First-principles data

Calculations on off-center H on the Si site in Si2Ti [Fddd, orthorhombic] (a < b < c axis setting) with DFT-r2SCAN yield a point-defect relaxation volume from a 192-site supercell calculation of 0.4 Å^3, a distance from the point-defect atom to the closest silicon atom of 1.87 angstrom, a distance of the H defect atom from the centre of its site of 1.22 angstrom and a Bader net charge of the hydrogen atom forming the defect of -0.55 e.
Calculations on a surface N atom (bonded to H and Si, and to C of the adsorbate; 0.4 Å below the adsorbate-free surface's top heavy atom) beside reacted CO (inserted into a surface Si-N bond) on amorphous Si3N4 with 4.3 NH2 and 4.3 NH per nm² (coverage 0.86 per nm²) with r²SCAN ΔSCF on r²SCAN+rVV10 geometries (remark: its lab check passed, but had no case like this; one small patch, and a learned potential made the glass; the surface is metastable, as it has a lower form; other products may be lower) yield a BE(N 1s) relative to E_vac of the surface prior to adsorption (single-line experimental calibration) of 402.71 eV, a N 1s relative binding energy (substrate line set to zero) of 1.69 eV, an initial-state N 1s chemical shift referenced to the substrate signal of 1.21 eV and a relaxation contribution to the N 1s chemical shift with respect to the substrate peak of 0.48 eV.
Calculations on the reaction Si-O + NH3 → Si-NH2 + H-O of one molecule with one Si-O bond in Si2N2O (amorphous) (single typical site: bond length 1.61 Å, Si under attack with 1 O and 3 N neighbors, departing O with 2 Si neighbors and a bond angle of 163°) with PBE0-D3(BJ) on r²SCAN+rVV10 geometries (remark: barely checked against measurements; a learned potential made the glass; probably about 0.2 eV too low, to judge by coupled cluster on molecules; the highest of 2 saddles; a higher saddle may lie on the way) yield a ΔE‡ (relative to the separated gas molecule and glass) of 2.95 eV.
With rev-vdW-DF2//r²SCAN+rVV10, we obtain for the reaction Hf(NMe2)4 → Hf(NMe2)3* + NMe2* (Hf(NMe2)4 = tetrakis(dimethylamido)hafnium) at a full inhibitor layer of CF3COOH (bound by CF3COOH → C2O2F3* + ½ H2; 6.3 per nm²), less one molecule per cell, on bare (0001) face of ruthenium (supercell area of 1.57 nm²) (remark: not checked against measurements; the adsorbed precursor is ionized, so this holds only at about one per cell; the inhibitors move aside, over an unknown barrier) an activation energy from the adsorbed state of 2.27 eV.
Calculations on an inhibitor layer of methoxytrimethylsilane (bound by SiMe3(OMe) + H* → SiC3H9* + CH4O) on amorphous HfO2 with 6.7 OH per nm² (1.19 nm² cell) with ωB97M-V//r²SCAN+rVV10 (remark: r2SCAN+rVV10 missed its lab check on layers' densities and losses; one patch of a glass that a learned potential made) yield a differential reaction energy per molecule between coverages of 0 and 0.8 nm⁻² of -0.49 eV, a differential reaction energy per molecule between coverages of 0.8 and 1.7 nm⁻² of -0.57 eV, a differential reaction energy per molecule between coverages of 1.7 and 2.5 nm⁻² of -0.21 eV and a differential reaction energy per molecule between coverages of 2.5 and 3.3 nm⁻² of -0.06 eV.
With r²SCAN with a full core hole, we obtain for an O atom (neighbours Ga at 1.84 Å (which has 4 O), Ga at 1.88 Å (5 O), In at 2.24 Å (5 O); 3.86 Å from the defect) at an O vacancy (charge +2; the missing O was bonded to 2 In and 1 Ga; nearest metals In at 2.1 Å, In at 2.7 Å, Ga at 3.0 Å, Ga at 3.1 Å and Ga at 3.2 Å) in amorphous InGaO_x (In/Ga = 1/1) (remark: such values missed their lab check; a learned potential made the glass; includes a lasting rearrangement of the glass) an O K-edge onset energy relative to that of the same atom in the defect-free cell of 0.08 eV and an O K-edge NEXAFS centroid shift referenced to the same atom without the defect of 0.31 eV.
With ωB97M-V//ωB97X-D3(BJ), we obtain for gaseous NbCl3(NHMe) (name: trichloro(methylamido)niobium) (remark: not checked against measurements) an adiabatic IE of 7.31 eV.
With rev-vdW-DF2, we obtain for the surface reaction NH3_ads → NH2_ads + H_ads on Mo(110) with 7.1 × 10¹⁴ cm⁻² of preadsorbed NH (A = 1.12 nm²) (remark: this method missed its lab check on clean surfaces' barriers; the layer has a lower arrangement that the search missed; counts from the reactant's rearranged layer; the search may have missed a lower arrangement of the layer) a transition-state energy relative to the separately adsorbed products of 1.48 eV and a difference in gas-referenced transition-state energy between the covered and clean surfaces (covered − clean) of 0.26 eV.